{"formula": "GeSb2I2", "sg": "No. 166", "case": "temperature: 300, bands: hse06, carriers: holes, doping: 19", "xc": "AMSET (r2SCAN's bands fitted to HSE06's, with spin-orbit coupling)", "p-type Seebeck coefficient S (10¹⁹ cm⁻³, 300 K, AMSET) [μV K⁻¹]": 163}
{"formula": "Mg2TeI2", "sg": "R-3m", "xc": "AMSET (r2SCAN's bands fitted to HSE06's, with spin-orbit coupling)", "p-type Seebeck coefficient S (10¹⁹ cm⁻³, 300 K, AMSET) [μV K⁻¹]": 262, "hole POP scattering rate at 300 K (undoped crystal) [per ps]": 92.1}
{"formula": "Al4O9B2", "sg": "No. 36", "case": "temperature: 300, bands: hse06, carriers: holes, doping: 19", "xc": "AMSET (r2SCAN's bands fitted to HSE06's, with spin-orbit coupling)", "p-type Seebeck coefficient S (10¹⁹ cm⁻³, 300 K, AMSET) [μV K⁻¹]": 485, "maximum p-type power factor at 300 K from AMSET [μW/(cm K²)]": 7.7, "peak p-type ZT at 300 K with an assumed lattice thermal conductivity": 0.20}
{"formula": "SnS2", "sg": "No. 7", "case": "temperature: 300, carriers: holes, doping: 19", "xc": "AMSET in r2SCAN", "p-type Seebeck coefficient S (10¹⁹ cm⁻³, 300 K, AMSET) [μV K⁻¹]": 390}
{"formula": "LiRbS", "sg": "No. 129", "xc": "AMSET in r2SCAN with spin-orbit coupling", "p-type Seebeck coefficient S (10¹⁹ cm⁻³, 300 K, AMSET) [μV K⁻¹]": 382}
{"formula": "PtRbCsC2", "sg": "No. 156", "case": "temperature: 300, carriers: holes, doping: 19", "xc": "AMSET in r2SCAN with spin-orbit coupling", "p-type Seebeck coefficient S (10¹⁹ cm⁻³, 300 K, AMSET) [μV K⁻¹]": 502}
{"formula": "Ga2InAsTe3", "sg": "No. 8", "case": "temperature: 300, bands: hse06, carriers: holes, doping: 19", "xc": "AMSET without the carriers' screening of phonons (r2SCAN's bands fitted to HSE06's, with spin-orbit coupling)", "p-type Seebeck coefficient S (10¹⁹ cm⁻³, 300 K, AMSET) [μV K⁻¹]": 289}
{"formula": "orthorhombic SiP2", "sg": "Pnma", "case": "temperature: 300, bands: hse06, carriers: holes, doping: 19", "xc": "AMSET without the carriers' screening of phonons (r2SCAN's bands fitted to HSE06's, with spin-orbit coupling)", "p-type Seebeck coefficient S (10¹⁹ cm⁻³, 300 K, AMSET) [μV K⁻¹]": 414}